Simulation summary

rev-vdW-DF2 run on the reaction SiI2OH* → SiI2* + OH* on Si-terminated Mo5Si3(110) finished: O-Si distance in the transition state (breaking bond) = 2.39 Å, magnitude of the transition state's imaginary frequency (rigid slab) = 164 cm-1, net Bader charge on the adsorbate in the transition state = -0.77 e, zero-point correction to the forward barrier = -0.03 eV